With r2SCAN, we obtain for an O-site vacancy neighboring a C-on-O substitution (VO–CO) in monoclinic gallia (on the O site with 3 Ga neighbours at a mean 1.91 Å and the O site with 4 Ga neighbours at a mean 2.01 Å, net spin 1 μB at charge -1 and 0 μB at charge -2, in a metastable form at charge -2) (remark: one charge is never the lowest (negative U); the host also self-traps holes; from an extrapolated curve; such barriers missed their lab check, and real ones can be far lower) a hole capture barrier Eb (classical, CCD, initial charge state q = -2) of 1.63 eV. Calculations on a Pt-on-Mg substitution (PtMg) in MgO (magnesium monoxide) (net spin 1 μB at charge -1 and 0 μB at charge -2) with r2SCAN (remark: one vibration describes it poorly; from an extrapolated curve; such barriers missed their lab check, and real ones can be far lower) yield a hole capture barrier Eb (classical, CCD, initial charge state q = -2) of 1.79 eV. Calculations on Ag at an interstitial site (Ag(i)) in alpha-aluminium oxide (R-3c) (net spin 1 μB at charge 0 and 0 μB at charge -1, in a metastable form at charge 0) with r2SCAN (remark: one charge is never the lowest (negative U); one vibration describes it poorly; such barriers missed their lab check, and real ones can be far lower) yield an Eb,n (classical, CC diagram, q = 0 before capture) of 0.00 eV, a Marcus barrier for electron capture in charge state 0 of 0.00 eV and a nonradiative hole capture barrier in the Marcus approximation, charge state -1 before capture of 2.15 eV. With HISS, we obtain for O at an interstitial site neighboring a Si-site vacancy (O(i)–V(Si)) in 4H-carborundum (P63mc) (on the quasi-cubic site of Si, net spin 1 μB at charge -1 and 0 μB at charge -2, in a metastable form at charge -1) (remark: the same atoms are lower as another defect; such barriers missed their lab check, and real ones can be far lower) an Eb,n (classical, CC diagram, q = -1 before capture) of 0.02 eV and a Marcus barrier for electron capture in charge state -1 of 0.02 eV.